When the (11-20) surface of U$_2$AsN$_2$ (#164) (3.8 Å thick film) is calculated with DFT (r2SCAN), the work function is 3.39 eV.
When the (001) surface of Ra$_2$AuO$_3$ (#71) (13.4 Å thick film) is calculated with DFT (r2SCAN), the work function is 1.32 eV.
We ran DFT (LDA) on the (10-11) surface of AlB2-type titanium diboride (6.1 Å thick film) and found that its work function is 4.80 eV. Experiment gives TiB2 (P6/mmm) a work function of 3.95 eV (Richardson constant A = 35 A/cm2/K2, thermionic emission).
We ran HISS on a (101)-oriented slab of Sr$_2$Ag$_2$In (ca. 9 Å thick, in the ordered crystal's own setting, outermost Sr sites occupied by Ca) and found that its work function is 2.98 eV.
When a (001) film of Zr4NbC4 (about 9 Å thick (on the ordered crystal's own axes), with Ge for the outermost C) is calculated with optB88-vdW, the work function is 4.67 eV.
We ran DFT-PBEsol on the (010) surface of Sc$_3$NiZn$_2$ (#65) (20.6 Å thick film) and found that its work function is 3.95 eV.
When the (001) surface of ZrTi4 (I4/m) (8.3 Å film) is calculated with MS-B86bl, the work function is 3.78 eV.
We ran DFT (r2SCAN) on a (010)-oriented slab of Sr$_3$Al$_2$Ge$_2$ (≈7-Å-thick layer) and found that its work function is 3.38 eV.
When the (11-20) surface of ordered YTe$_{0.5}$S$_{0.5}$ (#160) (9.9 Å thick film) is calculated with r2SCAN+rVV10, the work function is 3.27 eV.
We ran DFT-PBEsol on the (010) surface of TiAl$_5$ (#12) (4.3 Å thick film) and found that its work function is 4.17 eV.
When the (110) surface of CaZn (Pm-3m) (20.4 Å film) is calculated with DFT-PBEsol, the work function is 3.10 eV.
We ran r2SCAN+rVV10 on the (110) surface of Co$_4$AgAl$_5$ (#123) (4.0 Å thick film) and found that its work function is 4.80 eV.
We ran DFT-PBEsol on the (10-10) surface of Ti$_3$Co$_2$Ga$_3$ (#189) (17.1 Å thick film) and found that its work function is 4.11 eV.
When the (100) surface of Sc$_4$RuCo (#97) (6.3 Å thick film) is calculated with DFT-PBEsol, the work function is 2.79 eV.
When the (100) surface of BaAgSn (#129) (4.9 Å thick film) is calculated with DFT (r2SCAN), the work function is 2.67 eV.
We ran DFT (r2SCAN) on a (110) film of Au8Ag (about 12 Å thick ({100} on the underlying cubic axes), with Pt for the outermost Au) and found that its work function is 5.83 eV.
We ran DFT (r2SCAN) on a (110) film of LaAgCu (about 8 Å thick (on the ordered crystal's own axes)) and found that its work function is 2.36 eV.
We ran TM on a (110)-oriented slab of Nb$_2$IrPd (≈8-Å-thick layer) and found that its work function is 4.25 eV.
When the (110) surface of FeCo6Ni2 (Immm) (9.3 Å film) is calculated with DFT-PBEsol, the work function is 4.42 eV.
We ran DFT (LDA) on the (101) surface of La$_4$YGa$_5$ (#123) (3.6 Å thick film) and found that its work function is 3.26 eV.
We ran DFT (r2SCAN) on a (010) film of CuGeSiP3 (about 8 Å thick (on the ordered crystal's own axes), with Sb for the outermost P) and found that its work function is 4.88 eV.
We ran DFT-PBEsol on the (101) surface of BaSc$_2$As$_2$ (#139) (8.3 Å thick film) and found that its work function is 3.27 eV.
When the (100) surface of orthorhombic VIr (5.8 Å thick film) is calculated with DFT-PBEsol, the work function is 4.65 eV.
When the (100) surface of Pd5Se (C2/m) (3.8 Å film) is calculated with DFT (LDA), the work function is 4.97 eV.